[DFT (r2SCAN)] copper [Fm3̄m], In_Cu–Rh_Cu defect pair, supercell of 108 sites, pair distance 3.55 Å, ideal sites 3.57 Å apart, 4 shared host neighbours: nearest Rh–Cu separation = 2.56 Å, off-centre shift of rhodium relative to its lattice site = 0.00 Å